First-principles data

We ran HSE06 on a sheet of MnSnSe4 in C2/m, monoclinic (1 layer) and found that its valence band maximum below the vacuum level is 5.97 eV. We ran rSCAN on the (010) surface plane of GaAl2AsSb2 in Cm, monoclinic (4.2 Å film) and found that its valence band maximum below the vacuum level is 5.44 eV. We ran GAM on a sheet of AgNCO in P21/m, monoclinic (1 layer) and found that its valence band maximum below the vacuum level is 7.22 eV. When the (010) surface plane of Ga2SeTe2 in Cc, monoclinic (10.5 Å film) is calculated with r²SCAN, the valence band maximum below the vacuum level is 5.34 eV. When the (100) surface plane of HgP2 in P43212, tetragonal (7.9 Å film) is calculated with HSE06, the valence band maximum below the vacuum level is 4.80 eV. We ran PBEsol on the (111) surface plane of Rb2ZrBr6 in Fm-3m, cubic (18.4 Å film) and found that its valence band maximum below the vacuum level is 6.27 eV. When the (110) surface plane of La2Se3 in P21/m, monoclinic (11.3 Å film) is calculated with PBEsol, the valence band maximum below the vacuum level is 5.51 eV. When the (100) surface plane of Li3ClI2 in Imm2, orthorhombic (4.3 Å film) is calculated with HSE12s, the valence band maximum below the vacuum level is 7.63 eV.